Formula, Symmetry, Functional, Remark, Heat of formation [eV/atom]
Hf2GePtS8, "C2/m, no. 12", MACE-MPA-0 (machine-learned potential), -, -0.87
Mg4Pd2GaAl, P-6m2, r2SCAN-L, doubtful: it includes the strain energy of another functional's geometry, -0.46